{"formula": "Si", "sg": "No. 12", "case": "ε_[100] = +2%, uniaxial", "xc": "r²SCAN", "maximum distance from Si to its first-shell neighbors [Å]": 2.434, "average strain perpendicular to the loading direction [%]": -0.402}
{"formula": "O4SiSn", "sg": "No. 65", "case": "(010) in-plane biaxial strain of +2%", "xc": "r²SCAN", "maximum distance from Si to its first-shell neighbors [Å]": 1.884, "perpendicular strain ε⊥ along the (010) normal [%]": -0.427}
{"formula": "Ge5Si3", "sg": "No. 6", "case": "(001) in-plane biaxial strain of +3.6%", "xc": "r²SCAN", "maximum distance from Si to its first-shell neighbors [Å]": 2.494, "perpendicular strain ε⊥ along the (001) normal [%]": -1.249}
{"formula": "O2Si", "sg": "No. 4", "case": "under an applied pressure of 4 GPa", "xc": "PBEsol", "maximum distance from Si to its first-shell neighbors [Å]": 1.621, "relative volume change [%]": -15.32}
{"formula": "GeSi4Sn3", "sg": "No. 25", "case": "(010) in-plane biaxial strain of +1.6%", "xc": "r²SCAN", "maximum distance from Si to its first-shell neighbors [Å]": 2.616, "perpendicular strain ε⊥ along the (010) normal [%]": -0.741}
{"formula": "Se3SiTl2", "sg": "No. 2", "case": "(001) in-plane biaxial strain of -0.8%", "xc": "HSE06", "maximum distance from Si to its first-shell neighbors [Å]": 2.321, "perpendicular strain ε⊥ along the (001) normal [%]": 0.449}
{"formula": "C6GeSi3", "sg": "No. 8", "case": "under an applied pressure of 5 GPa", "xc": "r²SCAN", "maximum distance from Si to its first-shell neighbors [Å]": 1.929, "relative volume change [%]": -2.225}
{"formula": "Ge2SiSn", "sg": "No. 25", "case": "ε_[100] = -2.4%, uniaxial", "xc": "r²SCAN", "maximum distance from Si to its first-shell neighbors [Å]": 2.575, "average strain perpendicular to the loading direction [%]": 0.560}